Simulation summary

At the LDA level, a (110)-oriented TaW3 surface (Fm-3m, no. 225) (thickness t = 4.5 Å) shows a surface formation energy of 3.4 J/m^2. According to PET-OMAD-S (machine-learned potential), the (100) surface of TiNbGeSi3 (C2) (4.2 Å film) has a surface formation energy of 1.7 J/m^2. According to r2SCAN, a (100)-oriented YNi2B2C surface (I4/mmm, no. 139) (thickness t = 5.3 Å) (remark: doubtful: it includes the strain energy of another functional's geometry) has a surface formation energy of 2.4 J/m^2. According to LDA, a (100)-oriented NbWSi4 surface (C2/m, no. 12) (thickness t = 8.0 Å) (remark: doubtful: it includes the strain energy of another functional's geometry) has a surface formation energy of 2.3 J/m^2. At the LDA level, a (11-20)-oriented ordered HgSe0.5Te0.5 surface (P3m1, no. 156) (thickness t = 9.1 Å) (remark: doubtful: it includes the strain energy of another functional's geometry) shows a surface formation energy of 0.2 J/m^2. At the PET-MAD-S 1.6 (machine-learned potential) level, the (001) surface of rock-salt HfC (Fm-3m) (9.3 Å film) shows a surface formation energy of 1.8 J/m^2. Measurements on HfC (phase not stated) find a mean surface energy of 2.13 J/m² (1723 K, multiphase equilibrium). According to CHGNet 0.3.0 (machine-learned potential), a (100)-oriented ordered MgSe0.4Te0.6 surface (C2/m, no. 12) (thickness t = 18.3 Å) has a surface formation energy of 0.1 J/m^2. According to LDA, a (11-20)-oriented wurtzite MgTe surface (thickness t = 6.8 Å) (remark: doubtful: it includes the strain energy of another functional's geometry) has a surface formation energy of 0.4 J/m^2. At the PBEsol level, a (001)-oriented MoAlB MAB phase surface (Cmcm, no. 63) (thickness t = 4.6 Å) shows a surface formation energy of 3.0 J/m^2. At the PBEsol level, a (010)-oriented cubic PdSe2 surface (thickness t = 12.5 Å) (remark: doubtful: it includes the strain energy of another functional's geometry) shows a surface formation energy of 0.5 J/m^2. At the LDA level, a (110)-oriented TiCoBi surface (F-43m, no. 216) (thickness t = 10.5 Å) (remark: doubtful: it includes the strain energy of another functional's geometry) shows a surface formation energy of 1.8 J/m^2. According to CHGNet 0.3.0 (machine-learned potential), the (11-20) surface of PbSnSeTe (R3m) (8.8 Å film) has a surface formation energy of 0.1 J/m^2. At the PET-MAD-S 1.6+D3(BJ) (machine-learned potential) level, a (100)-oriented monoclinic AlNbO4 surface (C2/m, no. 12) (thickness t = 11.7 Å) shows a surface formation energy of 1.7 J/m^2. According to MACE-MPA-0 (machine-learned potential), a (11-20)-oriented hexagonal Y2O3 surface (P-3m1, no. 164) (thickness t = 5.5 Å) has a surface formation energy of 1.5 J/m^2. As measured, Y2O3 (cubic, Ia-3) has a mean surface energy of 1.66 J/m² (surface enthalpy). According to r2SCAN, the (110) surface of Al2PAs (Pmn21) (10.2 Å film) has a surface formation energy of 0.8 J/m^2. According to PBE+D3, a (100)-oriented PbSi2C3 surface (Imm2, no. 44) (thickness t = 8.2 Å) (remark: doubtful: it includes the strain energy of another functional's geometry) has a surface formation energy of 2.2 J/m^2.